DFT results

Cr5Si in P-3m1 was studied in PBEsol, where its volume equals 11.2 Å³ per atom.
Within r2SCAN, Ni4Mn in I4/m is found to have a volume of 11.1 Å³ per atom.
zinc-blende beryllium polonide in F-43m was studied in r2SCAN, where its volume equals 25.4 Å³ per atom.
TaZr5Si4 in P4/mbm was studied in r2SCAN, where its volume equals 18.2 Å³ per atom.
Within revTPSS, Al4Mn3 in Immm is found to have a volume of 13.1 Å³ per atom.
Within r2SCAN+rVV10, Sr3N2 in Ia-3 is found to have a volume of 22.7 Å³ per atom.
Within r2SCAN, TaAlSrO5 in C2/c is found to have a volume of 13.3 Å³ per atom.
Within OFR2, Ta3Ge in P42/n is found to have a volume of 17.0 Å³ per atom.
α-germanium nitride was studied in r2SCAN, where its volume equals 12.4 Å³ per atom.
Within r2SCAN, TaTiB3 in Cmcm is found to have a volume of 9.6 Å³ per atom.
Within r2SCAN, Sn2Mg5K in Immm is found to have a volume of 27.4 Å³ per atom.
Within r2SCAN, Er2Ni2In in Cmmm is found to have a volume of 19.6 Å³ per atom.
Within r2SCAN, W2NbB4 in Immm is found to have a volume of 9.8 Å³ per atom.
Within r2SCAN, AlCu4Sc in Cmmm is found to have a volume of 14.1 Å³ per atom.
Within r2SCAN, ZnCdSi2As4 in I-4 is found to have a volume of 22.7 Å³ per atom.
Within PBEsol, AlTiAu2 in Fm-3m is found to have a volume of 16.2 Å³ per atom.